{"formula": "ordered In0.25Al0.75As", "sg": "P-43m, cubic", "xc": "DFT-r2SCAN", "atomic volume [Å^3/atom]": 24.1}